Calculated properties

PBEsol on HSE06 geometries gives Be on Ga's site next to a vacancy of O in β-Ga2O3 (C2/m) (charge 0, spin 1/2, on the Ga site with 4 O at a mean 1.84 Å and the O site with 3 Ga at a mean 1.91 Å, about Cs symmetry, nucleus: O with 3 Ga at 1.83 to 1.93 Å, 1.93 Å from the atom with the most spin, mean of 2 alike) (remark: this charge is never the stable one) an a_iso(¹⁷O) of -55.7 MHz, an A_dip(¹⁷O) (A∥ = A_iso + 2A_dip) of -2.74 MHz, a ¹⁷O quadrupole coupling constant of 6.81 MHz and a net spin within the atom's Voronoi cell of 0.030 electrons.
r2SCAN+rVV10 gives MoCl5 at the clean hexagonal La2O3(0001) surface (coverage 0.83 per nm², intact) an adsorption-induced deformation energy of the surface of 1.91 eV, a ΔE_def of the adsorbate of 1.43 eV, an adsorbate-surface interaction energy E_int at the adsorbed geometry of -6.96 eV, a non-local van der Waals contribution to the adsorption energy of -0.62 eV, a change in vibrational zero-point energy (ZPE) due to adsorption of 0.03 eV and a highest harmonic ν̃ of the adsorbate of 752 cm-1.
harmonic transition-state theory on r2SCAN+rVV10//rev-vdW-DF2 gives the conversion of Rh(acac)3 adsorbed on Rh(100) to surface-bound Rh(CH3C(O)CHC(CH2)O)(acac)2 plus one hydrogen adatom (acac: acetylacetonate) (remark: the same calculation in rev-vdW-DF2 missed its lab check on barriers) a log10 of the forward rate coefficient in s⁻¹ at 200 °C of 10.1, a log10 of the forward rate coefficient in s⁻¹ at 300 °C of 10.6, a log10 of the forward rate coefficient in s⁻¹ at 400 °C of 10.9, a log10(k_rev/s⁻¹) at 300 °C, per site at unit coverages of -10.0 and a log10 of the fraction of gas-phase collisions with the surface that lead to reaction at 300 °C of 0.0.
HSE06 hybrid DFT gives interstitial Ag in 1T-HfS2 (P-3m1) (remark: a lower state may be missing; this method missed its lab check) a most positive thermodynamically stable charge state of 1 e and a lower limit of the stable charge states of 0.00 e.
r2SCAN ΔSCF predicts that a random atom in amorphous In-Ga-Zn oxide (In:Ga:Zn = 2:1:2) (defect-free) (remark: not checked against measurements; a learned potential made the glass) has an average Ga 2p binding energy shift of 14 sites with respect to the Ga average in the defect-free film of -0.05 eV, a XPS binding-energy shift of Ga 2p from the gallium average in the defect-free film (lowest value among 14 sites) of -0.39 eV, a highest Ga 2p core-level shift among 14 sites, relative to the mean Ga 2p binding energy of the defect-free film of 0.28 eV, a 1σ of the Ga 2p CLS (N = 14 sites) of 0.18 eV, an avg. ΔBE(Ga 2p) (10 sites bonded to 4 O, vs. mean Ga BE of the defect-free film) of -0.01 eV and an avg. ΔBE(Ga 2p) (4 sites bonded to 5 O, vs. mean Ga BE of the defect-free film) of -0.14 eV.
harmonic transition-state theory on r2SCAN+rVV10//rev-vdW-DF2 gives the surface reaction CHCCHCC(ads) → CCCHCC(ads) + H(ads) on Al/Co-terminated CoAl(110) initially covered with 4.4 O adatoms per nm² (0.91 nm² cell) (remark: the same calculation in rev-vdW-DF2 missed its lab check on clean surfaces' barriers; the layer rearranges into a lower form than its reference; the energy of spin polarization is rev-vdW-DF2's; counts from the reactant's rearranged layer; the slab's lower magnetic state isn't used) a log10(k_rev/s⁻¹) at 300 °C, per site at unit coverages of 3.7.
HISS gives a Si vacancy near the interface of HfO2 on Si(001) (0.3 Å into the Si from interface 2, the lower (001) face of Si against HfO2, at a site bonded to 2 O + 2 Si, Fermi level at the VBM of Si, against Si) (remark: one site in one model; not converged with the cell's size; not checked against measurements) a formation energy of the -3 charge state of 7.02 eV.
rev-vdW-DF2//r2SCAN+rVV10 predicts that the etch step (*N)2(*NH)Si(CF3) + HF(g) + H2O(g) → (*N)2SiF(CF3) + *NH2 + H2O(g) (HF breaking the Si-N back bond (to *NH), with H2O as the proton's relay) on β-Si3N4(0001) slab capped with 6.0 NH2/nm² and 6.0 NH/nm² (1.50 nm² cell) (remark: not checked against measurements; the path runs on past a lower adduct) has a ΔE_rxn with reactants and products at infinite separation of 1.24 eV, an energy of the adsorbed products relative to the separated reactants of 0.86 eV and a desorption energy of the gas-phase product of 0.38 eV.